Calculated properties

Compound & Symmetry & Case & Functional & Remark & b-axis length [angstrom] & Cell length c [angstrom] & Relative change in volume per atom [%] \\
\hline
HgZn$_3$S$_2$Te$_2$ & Cm & Br$_{Te}$ (next to 1 Hg and 3 Zn), 25% Br doping & GGA-PBEsol & doubtful & 4.088 & 7.089 & -0.133 \\